First-principles data

r²SCAN+rVV10 run on In2SnS (space group I-42d), evaluated at temperature T = 600 K finished: lattice thermal conductivity within one 100 nm grain (a) = 1.2 W/(m K), lattice thermal conductivity within one 100 nm grain (b) = 1.2 W/(m K), lattice thermal conductivity within one 100 nm grain (c) = 1.2 W/(m K)
r²SCAN+rVV10 run on Ca3Te2S (space group P-3m1), at 300 K finished: lattice thermal conductivity within one 100 nm grain (a) = 3.3 W/(m K), lattice thermal conductivity within one 100 nm grain (b) = 3.3 W/(m K), lattice thermal conductivity within one 100 nm grain (c) = 2.5 W/(m K)
DFT-r2SCAN run on Cu2ScAlO4 (space group P-3m1), at 300 K finished: lattice thermal conductivity within one 100 nm grain (a) = 10 W/(m K), lattice thermal conductivity within one 100 nm grain (b) = 10 W/(m K), lattice thermal conductivity within one 100 nm grain (c) = 13 W/(m K)
r²SCAN+rVV10 run on copper germanate (space group C2/m), evaluated at temperature T = 300 K finished: lattice thermal conductivity within one 100 nm grain (a) = 3.4 W/(m K), lattice thermal conductivity within one 100 nm grain (b) = 19 W/(m K), lattice thermal conductivity within one 100 nm grain (c) = 2.6 W/(m K)
r²SCAN+rVV10 run on CsMnS3 (space group P-1), evaluated at temperature T = 300 K (remark: metallic, and in good metals electrons carry most of the heat; the lattice part leaves out scattering by electrons, so may be too high) finished: lattice thermal conductivity within one 100 nm grain (a) = 0.97 W/(m K), lattice thermal conductivity within one 100 nm grain (b) = 0.60 W/(m K), lattice thermal conductivity within one 100 nm grain (c) = 0.41 W/(m K)
DFT-r2SCAN run on Li2EuSiO4 (space group P3_121), evaluated at temperature T = 600 K finished: lattice thermal conductivity within one 100 nm grain (a) = 1.7 W/(m K), lattice thermal conductivity within one 100 nm grain (b) = 1.7 W/(m K), lattice thermal conductivity within one 100 nm grain (c) = 1.6 W/(m K)
r²SCAN+rVV10 run on Rb5CuO2Te (space group P4/mmm), at 300 K finished: lattice thermal conductivity within one 100 nm grain (a) = 0.87 W/(m K), lattice thermal conductivity within one 100 nm grain (b) = 0.87 W/(m K), lattice thermal conductivity within one 100 nm grain (c) = 0.70 W/(m K)
r²SCAN+rVV10 run on Cs2P2S6 (space group Immm), evaluated at temperature T = 300 K finished: lattice thermal conductivity within one 100 nm grain (a) = 0.94 W/(m K), lattice thermal conductivity within one 100 nm grain (b) = 0.42 W/(m K), lattice thermal conductivity within one 100 nm grain (c) = 0.62 W/(m K)